## orthorhombic Cr2O3 (chromia) (space group Pbca, orthorhombic)
r2SCAN+U results
net magnetic moment μ: 0.00 μ_B/atom

## Be2Ga2O5 (space group Ima2)
r2SCAN, harmonic results
minimum optical phonon frequency at q = 0 (r2SCAN, imaginary given as negative): 110 1/cm
ω_max(Γ) (r2SCAN, no LO-TO splitting): 874 1/cm
r2SCAN frequency of the softest cell-doubling mode (imaginary shown as negative): 71 1/cm
largest-magnitude imaginary frequency in the r2SCAN phonon spectrum (shown as negative, 0 if none): 0 1/cm
maximum phonon frequency (r2SCAN): 1023 1/cm
mean vibrational frequency from the r²SCAN functional: 475 1/cm

## (110)-oriented orthorhombic Co3Mn2VGe3 surface (space group Pnma, orthorhombic)
r2SCAN results
γ_surf: 1.78 J m-2

## zinc blende aluminum nitride
r2SCAN, quasi-harmonic to first order results
mean linear thermal expansion coefficient at 300 K from r2SCAN: 3.1 ppm/K
mean αL (r²SCAN, 300–1000 K): 5.0 ppm/K
r2SCAN-calculated mean Grüneisen constant at 300 K: 0.81
r2SCAN thermal pressure coefficient at 300 K: 1.92 MPa/K
experiment: AlN (hexagonal, P63mc): linear thermal expansion coefficient 4.2 10⁻⁶/K

## rhombohedral BiY2CsO6 (space group R-3, rhombohedral)
r2SCAN results
E_f: -2.47 eV atom⁻¹

## trigonal Be4ZnTe5 (space group P3m1, trigonal)
r2SCAN results
incompressibility: 57 GPa

## tetragonal Cu3GeSe4 (space group I-42m, tetragonal)
r2SCAN results
atomic volume: 21.1 A^3/atom

## (100)-oriented tetragonal CuNOF4 surface (space group I4cm, tetragonal)
r2SCAN+U+rVV10 results
ionization potential: 8.85 eV

## Zn13Sb8As2 (space group C2)
r2SCAN results
density: 6.27 g/cm^3
formation energy ΔEcp relative to the most competing phases: 47 meV/atom
crystal binding energy relative to isolated atoms: 2.02 eV atom⁻¹

## trigonal In2AgCsTe4 (space group P3_121, trigonal)
r2SCAN+rVV10 results
density: 5.60 g/cm^3
formation energy ΔEcp relative to the most competing phases: 75 meV/atom
crystal binding energy relative to isolated atoms: 2.96 eV atom⁻¹

## rhombohedral HfGa2MgN4 (space group R-3m, rhombohedral)
r2SCAN results
shear modulus: 108 GPa
elastic modulus: 271 GPa

## rhombohedral WTe7O24 (space group R-3, rhombohedral)
HSE06 results
calculated band-gap energy: 3.23 eV

## WMn2P12 (space group C2/c)
HSE06 results
calculated minimum direct band gap: 0.98 eV

## Al4Rh2O9 (space group P-3c1)
r2SCAN results
shear modulus: 143 GPa
elastic modulus: 361 GPa

## rhombohedral W2O3 (tungsten(III) oxide) (space group R-3c, rhombohedral)
r2SCAN+U results
max. atomic moment: 1.28 μ_B
saturation magnetization: 0.00 T

## cubic Zn3Au2 (space group P4_132, cubic)
a learned potential, on a structure that the potential relaxed and DFT didn't results
V_MLIP (MLIP-relaxed geometry, not DFT-relaxed): 16.00 A^3/atom
MLIP formation energy (MLIP-relaxed structure, no DFT relaxation): -0.118 eV atom⁻¹
MLIP energy above competing phases (MLIP-relaxed structure, no DFT relaxation): 127 meV/atom

## tetragonal ScMg2CuTe4 (space group I-42m, tetragonal)
r2SCAN+rVV10 results
shear modulus: 12 GPa
elastic modulus: 33 GPa

## BaY2S4 (space group Pnma)
Meep, on r2SCAN with the gap of HSE06 results
wire-grid polarizer extinction ratio at 193 nm: 36.9 dB
optical transmission through the wire-grid polarizer (WGP) at 193 nm: 23 %

## AuInO2 (space group R-3m)
r2SCAN+rVV10 results
shear modulus: 35 GPa
elastic modulus: 96 GPa

## NaLiBeF4 (space group Cmcm)
r2SCAN results
calculated minimum direct band gap: 8.29 eV

## HgAu2O4 (space group I41/a)
r2SCAN+rVV10 results
shear modulus: 39 GPa
elastic modulus: 107 GPa

## tetragonal MgAg2GeTe4 (space group I-42m, tetragonal)
HSE06 results
calculated minimum direct band gap: 0.82 eV
density: 5.32 g/cm^3
formation energy ΔEcp relative to the most competing phases: 8 meV/atom

## tetragonal TaSr2O4 (space group I4/mmm, tetragonal)
r2SCAN results
lowest plasma energy ħω_p over all polarisations: 0.58 eV
second-highest principal plasma energy divided by the highest: 1
flat-surface absorptance averaged over the solar spectrum: 65 %
visible light transmittance of a film 10 nm thick: 94 %
plasmonic figure of merit −ε′/ε″ at 633 nm: 0.00
R(633 nm): 23 %

## trigonal Zr4N3Cl2 (space group P-3m1, trigonal)
r2SCAN+D4, with independent particles results
193 nm k value of the film: 0.98
Re(ñ) of the film at 193 nm: 2.45